Calculated properties

Sr2Au [Pnma]; r2SCAN; electronic density of states at the Fermi level N(EF): 0.80 per eV per atom
Mg2Ag3 [I4/mmm]; r2SCAN; electronic density of states at the Fermi level N(EF): 0.27 per eV per atom
ThSc3Ru4 [R-3m]; r2SCAN; electronic density of states at the Fermi level N(EF): 0.41 per eV per atom
SrY2InO [P4/mmm]; r2SCAN; electronic density of states at the Fermi level N(EF): 0.42 per eV per atom
Ti5Zn3 [P4/mmm]; r2SCAN; electronic density of states at the Fermi level N(EF): 0.74 per eV per atom
La2In [P-6m2]; r2SCAN; electronic density of states at the Fermi level N(EF): 0.75 per eV per atom
Eu3Cu8Sn4 [P63mc]; r2SCAN; electronic density of states at the Fermi level N(EF): 0.53 per eV per atom
HfTaGe [Pnma]; r2SCAN; electronic density of states at the Fermi level N(EF): 0.44 per eV per atom
Pd3Ag5Au2 [P-1]; r2SCAN; electronic density of states at the Fermi level N(EF): 0.29 per eV per atom
Hf5TiIn6 [Immm]; r2SCAN; electronic density of states at the Fermi level N(EF): 0.59 per eV per atom
Mg2GaSn2 [Cmc21]; r2SCAN; electronic density of states at the Fermi level N(EF): 0.33 per eV per atom
Ni14PtAu [Amm2]; r2SCAN; electronic density of states at the Fermi level N(EF): 0.87 per eV per atom